Calculated properties

r2SCAN gives an In atom (with a share of the trapped electrons; neighbours O at 2.13, 2.15, 2.19 and 2.35 Å; nearest metal In at 3.10 Å; 1.92 Å from the defect) at an O vacancy (charge 0; the missing O was bonded to 2 In and 2 Zn; nearest metals In at 1.6 Å, In at 1.9 Å, Zn at 2.4 Å, Zn at 3.1 Å and Ga at 3.6 Å) in amorphous InGaZnO₄ with a low mass density of 5.53 g cm⁻³ (remark: not checked against measurements; a learned potential made the glass; with the core hole its sign may differ) an initial-state In 1s binding-energy shift (relative to its element's mean in the defect-free film) of 0.56 eV and an initial-state In 1s binding-energy shift (relative to the same atom without the defect) of 0.21 eV.